DFT (PBEsol) run on volume diffusion of Ca in fcc Rh (remark: the same calculation in r2SCAN missed its lab check) finished: activation energy for migration of the Ca–vacancy pair on Rh sites = 1.95 eV